Relaxed structures from a DFT study of the aqueous cleavage of the Si-O bond of Si-OH at a bridgehead of the cage Si(OSiH2O)3SiH (a cluster model of SiO2) by water; 3 further explicit waters

They can include metastable forms and fragments. Learned potentials proposed many of the starting structures.

The reactants' complex (16 H, 11 O and 5 Si atoms, singlet), relaxed in B3LYP-D4 in a continuum of water:
32
pbc="F F F"
O 2.441 1.243 -1.788
Si 1.309 2.32 -1.274
O 0.4 1.616 -0.102
Si 0.323 0.375 0.952
O -0.958 0.582 1.911
O 0.213 -1.025 0.127
Si 0.673 -1.859 -1.209
O 2.205 -1.395 -1.602
Si 3.238 -0.139 -1.436
O 3.745 -0.07 0.114
Si 3.304 -0.049 1.698
O 1.713 0.351 1.805
O -2.698 0.396 -1.524
O -2.852 -2.07 -0.344
O -2.526 -1.456 2.271
O -2.977 2.066 0.649
H 0.434 2.662 -2.409
H 1.989 3.503 -0.713
H -1.546 -0.219 2.11
H -0.223 -1.53 -2.333
H 0.682 -3.296 -0.893
H 4.379 -0.306 -2.331
H 3.506 -1.395 2.269
H 4.095 0.98 2.396
H -1.828 0.57 -1.914
H -2.787 1.054 -0.791
H -2.798 -1.193 -0.802
H -2.677 -1.753 1.333
H -2.09 -2.201 2.712
H -3.727 -2.42 -0.57
H -2.255 1.674 1.187
H -2.708 2.986 0.5

The products' complex (16 H, 11 O and 5 Si atoms, singlet), relaxed in B3LYP-D4 in a continuum of water:
32
pbc="F F F"
O -1.413 1.894 2.276
Si 0.179 1.548 2.504
O 0.612 0.346 1.472
Si 0.063 -0.898 0.573
O 3.656 -0.223 -0.065
O -0.786 -0.313 -0.687
Si -1.784 0.888 -1.193
O -2.763 1.309 0.065
Si -2.825 1.308 1.698
O -3.006 -0.227 2.222
Si -2.469 -1.779 2.129
O -0.95 -1.78 1.499
O 1.446 -2.384 -2.451
O 1.033 0.114 -3.405
O 1.32 -1.774 0.07
O 2.205 1.654 -1.469
H 0.378 1.091 3.893
H 0.972 2.748 2.188
H 2.913 -0.843 0.1
H -2.62 0.377 -2.291
H -0.987 2.066 -1.585
H -3.939 2.132 2.157
H -2.413 -2.343 3.488
H -3.364 -2.542 1.239
H 0.717 -2.951 -2.744
H 1.281 -1.499 -2.875
H 1.445 0.7 -2.72
H 3.945 0.062 0.815
H 1.351 -2.071 -0.899
H 1.557 2.04 -0.861
H 1.505 0.315 -4.227
H 2.742 1.035 -0.916

An intermediate (16 H, 11 O and 5 Si atoms, singlet), relaxed in B3LYP-D4 in a continuum of water:
32
pbc="F F F"
O -0.802 -1.752 -2.223
Si -1.728 -0.816 -1.229
O -0.879 -0.483 0.12
Si 0.558 0.129 0.689
O 0.628 0.624 2.283
O 1.266 -1.413 1.035
Si 0.898 -2.98 0.851
O 0.757 -3.343 -0.761
Si 0.634 -2.536 -2.176
O 1.842 -1.444 -2.283
Si 2.682 -0.286 -1.468
O 1.687 0.531 -0.46
O -2.553 2.339 1.289
O -1.678 1.35 3.664
O -0.057 2.72 -2.163
O -0.109 1.908 0.38
H -2.936 -1.569 -0.842
H -2.069 0.417 -1.967
H 0.996 -0.069 2.852
H -0.389 -3.329 1.494
H 1.997 -3.802 1.397
H 0.713 -3.47 -3.297
H 3.783 -0.932 -0.723
H 3.198 0.675 -2.462
H -2.785 3.279 1.338
H -2.376 2.062 2.224
H -1.464 2.012 4.339
H -0.817 1.123 3.243
H -0.686 2.198 -2.687
H 0.803 2.559 -2.583
H -0.07 2.194 -0.577
H -1.041 2.104 0.703

An intermediate (16 H, 11 O and 5 Si atoms, singlet), relaxed in B3LYP-D4 in a continuum of water:
32
pbc="F F F"
O -2.941 -0.627 -0.182
Si -1.767 -0.521 -1.334
O -0.394 0.056 -0.655
Si 0.726 -0.576 0.463
O 2.229 0.228 0.546
O 0.145 0.496 1.751
Si -0.931 1.684 1.95
O -2.475 1.086 1.809
Si -3.125 -0.362 1.423
O -2.359 -1.541 2.251
Si -0.866 -2.174 2.557
O 0.145 -1.916 1.301
O 2.903 1.374 -1.683
O 1.49 -1.64 -0.707
O 0.559 2.429 -1.838
O 2.568 -0.783 -2.953
H -1.557 -1.875 -1.888
H -2.199 0.436 -2.369
H 2.213 0.927 1.217
H -0.8 2.239 3.314
H -0.791 2.76 0.942
H -4.549 -0.376 1.752
H -0.353 -1.59 3.813
H -1.036 -3.635 2.693
H 2.039 1.91 -1.809
H 2.821 0.559 -2.328
H 1.003 -2.466 -0.826
H 2.767 0.943 -0.769
H 0.114 1.672 -1.395
H 0.418 3.186 -1.246
H 2.105 -1.183 -2.152
H 1.893 -0.722 -3.647

An intermediate (16 H, 11 O and 5 Si atoms, singlet), relaxed in B3LYP-D4 in a continuum of water:
32
pbc="F F F"
O 1.638 -3.009 -0.542
Si 0.976 -2.366 -1.919
O -0.316 -1.465 -1.544
Si -0.676 -0.044 -0.622
O -1.219 1.526 0.35
O -1.536 -0.86 0.541
Si -1.56 -2.377 1.148
O -0.033 -2.863 1.528
Si 1.534 -2.795 1.073
O 2.14 -1.325 1.462
Si 2.034 0.231 0.923
O 0.907 0.303 -0.251
O -1.37 0.739 -1.923
O -1.261 1.276 3.009
O -0.417 3.19 -2.83
O 0.105 3.738 -0.22
H 0.548 -3.492 -2.773
H 2.033 -1.572 -2.586
H -1.235 1.406 1.342
H -2.343 -2.346 2.398
H -2.134 -3.331 0.177
H 2.294 -3.831 1.77
H 3.331 0.632 0.346
H 1.663 1.08 2.074
H -1.331 0.197 -2.726
H -0.829 2.336 -2.563
H -1.793 0.517 3.296
H -0.368 1.088 3.34
H 0.011 3.673 -1.204
H -1.143 3.721 -3.192
H -0.702 2.37 0.165
H 1.055 3.653 -0.045
